single O2 molecule in an interstitial position in amorphous 1:5 In-Ga oxide, site bordering a void, geometry at charge 0: spin-triplet O2, one O without metal bonds, the other with d(O–Ga) = 2.34 Å by HSE06 (relaxed in HSE06) (remark: a learned potential made the glass; not checked against measurements, and a related check on crystals missed; one site in one model) -> effective U parameter (correlation energy) 0.71 eV
amorphous InGaZnO4 (quenching rate = 270 K/ps) with one O atom replaced by N, O site with Ga–O = 1.88 Å, In–O = 2.08, 2.36 Å and Zn–O = 2.28 Å before defect formation by HISS (remark: a learned potential made the glass; not checked against measurements, and a related check on crystals missed; a single hole may be bound too weakly; one site in one model; includes a lasting rearrangement of the glass) -> effective U parameter (correlation energy) 0.44 eV
C vacancy near the SiO2/4H-SiC interface, with SiO2 on both polar faces, C-terminated (000-1) 4H-SiC/SiO2 interface 2, site 5.8 Å from it on the 4H-SiC side, bonded to 4 Si by HSE (remark: one site in one model; this method missed its lab check) -> effective Hubbard correlation energy U of the defect at charge +1 0.09 eV, effective Hubbard correlation energy U of the defect at charge 0 1.05 eV, effective Hubbard correlation energy U of the defect at charge -1 -0.07 eV
oxygen interstitial defect in a-Ga-Zn-O, Ga/Zn = 2/1, site with a peroxide configuration at q = 0, one O bonded to two Ga (2.04, 2.21 Å), the other to Zn (1.94 Å) and Ga (2.03 Å) by DD-PBE0 (remark: a learned potential made the glass; not checked against measurements, and a related check on crystals missed; a single hole may be bound too weakly; one site in one model) -> effective U parameter (correlation energy) -0.48 eV
self-trapped holes (a peroxide at charge +2) in amorphous In-Ga-Zn oxide (In:Ga:Zn = 5:1:6), on atoms within a few Å of an O site at the top of the valence band, originally bonded to Zn at 1.96 Å, Zn at 1.98 Å, Zn at 2.00 Å, In at 2.15 Å by HISS (remark: a learned potential made the glass; not checked against measurements, and a related check on crystals missed; a single hole may be bound too weakly; one site in one model; includes a lasting rearrangement of the glass; a lower form of another sort isn't counted) -> effective U parameter (correlation energy) -1.38 eV
defect of charge +2 consisting of holes self-trapped as a peroxide in an amorphous oxide of indium, gallium and zinc in the atomic ratio 1:3:2, on atoms within a few Å of an O site at the top of the valence band, originally bonded to Zn at 1.93 Å, Zn at 2.07 Å, In at 2.09 Å, Zn at 2.14 Å by HSE06 (relaxed in HSE06) (remark: a learned potential made the glass; not checked against measurements, and a related check on crystals missed; one site in one model) -> effective U parameter (correlation energy) -0.36 eV
self-trapped holes (a peroxide at charge +2) in amorphous In-Ga-Zn oxide (In:Ga:Zn = 2:3:1), on atoms within a few Å of an O site at the top of the valence band, originally bonded to Ga at 1.90 Å, Zn at 1.96 Å, In at 2.09 Å by DD-PBE0 (remark: a learned potential made the glass; not checked against measurements, and a related check on crystals missed; a single hole may be bound too weakly; one site in one model) -> effective U parameter (correlation energy) -0.46 eV
interstitial O near the interface of amorphous HfO2 on amorphous InGaZnO4, 1.8 Å into the amorphous HfO2 from interface 1, bonded to 3 Hf at charge +2, bonded to 1 Ga + 2 Hf + 1 In at charge -2 by HSE (remark: one site in one model; the defect moves or rebonds away from this site; its depth differs with its charge; this method missed its lab check) -> effective Hubbard correlation energy U of the defect at charge -1 -1.88 eV
interstitial hydrogen near the interface between amorphous HfO2 and the underlying amorphous SiO2, z = 2.3 Å into a-SiO2 (z = 0 at interface 2), nearest bonded atoms 1 O at q = +1 and 1 Si at q = -1 by HISS (remark: one site in one model; includes a wider rearrangement of the stack; the H stays a proton, with its electrons on the stack's own atoms; not converged with the cell's size; its depth differs with its charge; the same calculation in HSE06 missed its lab check) -> effective Hubbard correlation energy U of the defect at charge 0 -2.73 eV
interstitial hydrogen near the Si4O5N2/Si(001) heterointerface, d = 0.9 Å into Si from interface 2, N-bonded (1) for q = +1, Si-bonded (1) for q = -1 by r²SCAN (remark: one site in one model; its depth differs with its charge; the same calculation in HSE06 missed its lab check) -> effective Hubbard correlation energy U of the defect at charge 0 -0.45 eV
a Si vacancy near the interface of SiO2 on Si(001) (model 3), 0.6 Å into the Si from interface 2, at a site bonded to 2 O + 2 Si by HISS (remark: one site in one model; includes a wider rearrangement of the stack; not converged with the cell's size; the same calculation in HSE06 missed its lab check) -> effective Hubbard correlation energy U of the defect at charge +1 1.39 eV, effective Hubbard correlation energy U of the defect at charge 0 1.74 eV, effective Hubbard correlation energy U of the defect at charge -1 -0.75 eV
V_O near the GeO2/Ge(001) interface, at a depth of 0.1 Å in amorphous GeO2 from interface 2, 2-fold coordinated by Ge by HISS (remark: one site in one model; the same calculation in HSE06 missed its lab check) -> effective Hubbard correlation energy U of the defect at charge -1 -1.31 eV
interstitial hydrogen close to the interface of a HfO2/SiO2 bilayer on (001)-oriented Si0.75Ge0.25 biaxially strained to the Si lattice constant, site in Si0.75Ge0.25, distance to interface 4 = 0.4 Å, lower (001) face next to SiO2, q = +1: bound to 2 Si, q = -1: bound to 1 Si by HSE (remark: one site in one model; its depth differs with its charge; this method missed its lab check) -> effective Hubbard correlation energy U of the defect at charge 0 -1.54 eV
interstitial H near the interface of Si3N4 on Si(001), 8.5 Å into the Si from interface 1, bonded to 2 Si at charge +1, bonded to 1 Si at charge -1 by HISS (remark: one site in one model; the same calculation in HSE06 missed its lab check) -> effective Hubbard correlation energy U of the defect at charge 0 -0.15 eV
O vacancy near the amorphous Al2O3/amorphous SiO2 interface, at a depth of 5.9 Å in amorphous SiO2 from interface 2, 2-fold coordinated by Si by r²SCAN (remark: one site in one model; not converged with the cell's size; the same calculation in HSE06 missed its lab check) -> effective Hubbard correlation energy U of the defect at charge +1 -2.03 eV
N-for-O substitution in amorphous In-Zn oxide with 1 In to every 1 Zn, at an O site with original bond lengths of 1.97, 1.98 and 2.02 Å (Zn–O) and 2.21 Å (In–O) by DD-PBE0 (remark: a learned potential made the glass; not checked against measurements, and a related check on crystals missed; a single hole may be bound too weakly; one site in one model) -> effective U parameter (correlation energy) -0.21 eV
O vacancy near the interface, SiO2 on Si3N4, at a depth of 0.4 Å in amorphous SiO2 from interface 1, 2-fold coordinated by Si by HSE (remark: one site in one model; the carrier is trapped on other atoms nearby; this method missed its lab check) -> effective Hubbard correlation energy U of the defect at charge 0 3.68 eV, effective Hubbard correlation energy U of the defect at charge -1 0.59 eV
V_O centre in the near-interface region of the Al2O3/4H-SiC(0001) system, 0.8 Å into the amorphous Al2O3 from interface 1, the Si face, (0001), of 4H-SiC against Al2O3, at a site bonded to 1 Al + 1 Si by HSE (remark: one site in one model; includes a wider rearrangement of the stack; a lower structure may be missing; this method missed its lab check) -> effective Hubbard correlation energy U of the defect at charge +1 -0.17 eV
O-site N dopant in amorphous InGaZnO (In/Ga/Zn = 10/1/1), mean over 3 sites with 4 In around the replaced O by HSE (remark: a learned potential made the glass; not checked against measurements, and a related check on crystals missed; a single hole may be bound too weakly) -> effective U parameter (correlation energy) -0.40 eV
oxygen vacancy (V_O) in the vicinity of the SiO2/GaN(1-100) interface, at a depth of 3.5 Å in amorphous SiO2 from interface 2, 2-fold coordinated by Si by HSE (remark: one site in one model; this method missed its lab check) -> effective Hubbard correlation energy U of the defect at charge +1 -1.09 eV
N on O's site in amorphous In-Ga oxide (In:Ga = 2:1), at an O site originally bonded to Ga at 1.83 Å, In at 2.11 Å, In at 2.19 Å by HSE (remark: a learned potential made the glass; not checked against measurements, and a related check on crystals missed; a single hole may be bound too weakly; one site in one model) -> effective U parameter (correlation energy) 0.56 eV
interstitial hydrogen near the interface between amorphous ZrO2 and the underlying amorphous Al2O3, z = 0.6 Å into a-Al2O3 (z = 0 at interface 1), nearest bonded atoms 1 O at q = +1 and 2 Zr at q = -1 by HSE (remark: one site in one model; this method missed its lab check) -> effective Hubbard correlation energy U of the defect at charge 0 -3.24 eV
O-site N dopant in amorphous InGaZnO (In/Ga/Zn = 3/2/1), O site originally coordinated by Ga (1.84 Å) and two In (2.08 and 2.11 Å) by HSE06 (relaxed in HSE06) (remark: a learned potential made the glass; not checked against measurements, and a related check on crystals missed; one site in one model) -> effective U parameter (correlation energy) 0.29 eV
N on O's site in amorphous In-Ga-Zn oxide (In:Ga:Zn = 4:1:1), at an O site originally bonded to Ga at 1.82 Å, In at 2.11 Å, In at 2.17 Å by HSE (remark: a learned potential made the glass; not checked against measurements, and a related check on crystals missed; a single hole may be bound too weakly; one site in one model) -> effective U parameter (correlation energy) 0.47 eV
Si dangling bond (backed by three Si) near the interface of HfO2/nitrided SiO2 on Si(001), 0.5 Å inside the Si from interface 4, where its bottom (001) surface meets SiO2 by TASK (remark: one site in one model; the same calculation in HSE06 failed its lab check) -> effective Hubbard correlation energy U of the defect at charge 0 0.87 eV
V_O near the m-ZrO2(001)/a-SiO2 interface, d = 0.6 Å from interface 1 into a-SiO2, first shell 1 Si / 1 Zr by HISS (remark: one site in one model; the same calculation in HSE06 missed its lab check) -> effective Hubbard correlation energy U of the defect at charge +1 -0.50 eV, effective Hubbard correlation energy U of the defect at charge 0 0.93 eV
interstitial hydrogen near the interface between amorphous Al2O3 and the underlying amorphous InGa3Zn2O8, z = 0.6 Å into a-InGa3Zn2O8 (z = 0 at interface 1), nearest bonded atoms 1 O at q = +1 and 1 Zn at q = -1 by TASK (remark: one site in one model; the same calculation in HSE06 missed its lab check) -> effective Hubbard correlation energy U of the defect at charge 0 -3.78 eV
oxygen vacancy (V_O) in the vicinity of the Al2O3/GaN(0001) interface, a-Al2O3/GaN(000-1) N-face, interface 2, 3.8 Å into the a-Al2O3, site bonded to 4 Al by r²SCAN (remark: one site in one model; not converged with the cell's size; a lower structure may be missing; the same calculation in HSE06 missed its lab check) -> effective Hubbard correlation energy U of the defect at charge +1 -0.38 eV
O vacancy near the amorphous SiO2/amorphous InGaZnO4 interface, z = 0.3 Å into a-SiO2 (z = 0 at interface 1), bonding neighbors: 1 In, 1 Si, 1 Zn by TASK (remark: one site in one model; a nearby site is lower; a lower state of another sort isn't counted; not converged with the cell's size; the same calculation in HSE06 missed its lab check) -> effective Hubbard correlation energy U of the defect at charge +1 -0.68 eV
an As vacancy near the interface of Al2O3 on cation-terminated In0.5Ga0.5As(001), 1.9 Å into the In0.5Ga0.5As from interface 2, the lower cation-terminated (001) face of In0.5Ga0.5As against Al2O3, at a site bonded to 2 Ga + 2 In by TASK (remark: one site in one model; the defect moves or rebonds away from this site; includes a wider rearrangement of the stack; the same calculation in HSE06 missed its lab check) -> effective Hubbard correlation energy U of the defect at charge -2 -0.75 eV
defect of charge +2 consisting of holes self-trapped as a peroxide in an amorphous oxide of indium, gallium and zinc in the atomic ratio 2:1:1, in a few-Å radius around an O site at the VB edge, original nearest neighbors Ga 1.94 Å, Zn 1.95 Å, In 2.06 Å by HSE (remark: a learned potential made the glass; not checked against measurements, and a related check on crystals missed; a single hole may be bound too weakly; one site in one model) -> effective U parameter (correlation energy) -0.85 eV
an O vacancy near the interface of amorphous Al2O3 on amorphous InGaZnO4, 6.6 Å into the amorphous InGaZnO4 from interface 2, at a site bonded to 2 Ga + 1 In + 1 Zn by HISS (remark: one site in one model; includes a wider rearrangement of the stack; not converged with the cell's size; a lower structure may be missing; the same calculation in HSE06 missed its lab check) -> effective Hubbard correlation energy U of the defect at charge +1 -0.34 eV